DFT results

Formula	Space group	System	Theory	Result
tetragonal BaMg6Ag2	#123	In substitutional on Mg (site 2 of 3), x_In = 8.33%	r²SCAN	density of states within about 0.4 eV of the Fermi energy 0.463 states/eV per atom
A15 V3Ge	-	-	GGA-PBEsol	density of states within about 0.4 eV of the Fermi energy 1.276 states/eV per atom
Zr4NbC5	I4/mmm	-	optB86b-vdW	density of states within about 0.4 eV of the Fermi energy 0.232 states/eV per atom
Sc6SbSe5	C2/m	-	HSE12s	density of states within about 0.4 eV of the Fermi energy 0.459 states/eV per atom
tetragonal ZrMnFeP2	#119	-	r2SCAN+SOC	density of states within about 0.4 eV of the Fermi energy 0.538 states/eV per atom
tetragonal Mg5Zn	#123	neutral interstitial O atom, supercell of 54 atoms	r²SCAN	density of states within about 0.4 eV of the Fermi energy 0.363 states/eV per atom
L12 Fe3Ge	-	Re substitutional on Fe, 1 of 24 replaced	optB86b-vdW	density of states within about 0.4 eV of the Fermi energy 0.892 states/eV per atom; spin polarisation in the vicinity of the Fermi level -48.47 %; cell spin magnetic moment 51.75 μB; largest local magnetic moment (spin contribution) 2.343 μB
hexagonal Nb2IrAl3	#194	-	r²SCAN	density of states within about 0.4 eV of the Fermi energy 0.510 states/eV per atom